Compound	Case	Theory	Remark	Result
bare a-HfO2	HfCl4 adsorbed on a full inhibitor layer of aniline (bound by aniline → C6H6N* + H*; 1.7 per nm²), less one molecule per cell,, 1.19 nm² cell	transition-state theory on rev-vdW-DF2//r2SCAN+rVV10	not checked against measurements; one patch of a glass that a learned potential made; the reference layer relaxed to a lower form; with estimated vibrations	molecular desorption activation energy from the local Arrhenius slope at 250 °C 2.45 eV; log10 k_des (k_des in s⁻¹) for desorption of the intact molecule at 150 °C -12.1; log10 k_des (k_des in s⁻¹) for desorption of the intact molecule at 250 °C -6.5; log10 k_des (k_des in s⁻¹) for desorption of the intact molecule at 350 °C -2.7
amorphous SiO2 with 4.1×10¹⁴ OH/cm²	H2O adsorbed on a full inhibitor layer of butyl(dimethylamino)dimethylsilane (bound by SiMe2(nBu)(NMe2) + H* → SiC6H15* + C2H7N; 2.1 per nm²), 1.45 nm² cell	transition-state theory on optB88-vdW//r2SCAN+rVV10	r2SCAN+rVV10 missed its lab check on layers' densities and losses; one patch of a glass that a learned potential made; the slab has a lower form	molecular desorption activation energy from the local Arrhenius slope at 250 °C 0.39 eV; log10 k_des (k_des in s⁻¹) for desorption of the intact molecule at 150 °C 12.1; log10 k_des (k_des in s⁻¹) for desorption of the intact molecule at 250 °C 13.0
bare (0001) face of ruthenium	bis(acetylacetonato)dicarbonylruthenium adsorbed on a full inhibitor layer of bis(dimethylamino)dimethylsilane (bound by SiMe2(NMe2)2 → SiC6H17N2* + ½ H2; 1.9 per nm²), less one molecule per cell,, 1.57 nm² cell	transition-state theory on r2SCAN+rVV10	not checked against measurements; with estimated vibrations	molecular desorption activation energy from the local Arrhenius slope at 250 °C 2.74 eV; log₁₀ of the Arrhenius prefactor for desorption of the intact molecule, in s⁻¹, at 250 °C 20.4; log10 k_des (k_des in s⁻¹) for desorption of the intact molecule at 150 °C -12.2; log10 k_des (k_des in s⁻¹) for desorption of the intact molecule at 250 °C -6.0; log10 k_des (k_des in s⁻¹) for desorption of the intact molecule at 350 °C -1.7